DFT results

When CrV8(100) [I4/mmm, #139] (8.8 Å thick) is calculated with HSE03 (remark: doubtful: it includes the strain energy of another functional's geometry), the γ_surf is 2.5 J m⁻².

When a two-dimensional structure of Cl2HTl [P21/m, #11] (thickness 1 layer) is calculated with HSE06 hybrid DFT, the ionization potential (IP) is 7.4 eV.

When a neutral missing Pd atom (V_{Pd}) in PdScSi [P31m, #157] (supercell of 27 atoms) is calculated with GGA-PBEsol, the DOS within ~0.4 eV of EF is 0.545 states/eV per atom.

When MoSe8TiZr2 [C2/m, #12] is calculated with r²SCAN+rVV10, the atomic volume is 23 A^3/atom.

When a neutral missing Sc atom (V_{Sc}) in C15 Ir2Sc [Fd-3m, #227] (24-atom supercell, Ir-rich conditions) is calculated with TPSS (remark: doubtful: it includes the strain energy of another functional's geometry), the formation energy is 2.2 eV.

When IrRhSiZn(110) [F-43m, #216] (6.3 Å thick) is calculated with r2SCAN meta-GGA, the avg. NN distance rNN is 2.497 Å, the z_max − z_min of the slab's atomic positions is 5.025 Å and the shortest interatomic distance d_min is 2.465 Å.

We ran r2SCAN meta-GGA on Au at the Pd position (Au_{Pd}) (next to 3 Al and 8 Mg) in AlGaMg4Pd2 [P-6m2, #187] (1/8 substitution) (remark: doubtful) and found that its DOS within ~0.4 eV of EF is 0.237 states/eV per atom.

We ran r²SCAN+rVV10 on N at the C position (N_{C}) in H3Sn2PCO3Cl2 [P-1, #2] (1/4 substitution) and found that its cell parameter a is 4.730 Å, its b lattice parameter is 6.079 Å, its cell length c is 13.36 Å, its mean dopant-site bond length (CN = 3) is 1.032 Å and its relative change in mean atomic volume is -0.538 %.